DFT results

| crystal | symmetry | functional | exfoliation energy per unit area [meV/Å²] | exfoliation energy excluding the vdW contribution [meV/Å²] |
|---|---|---|---|---|
| Ta7S | P4/nmm | r2SCAN+D4 | 31.4 | 12.2 |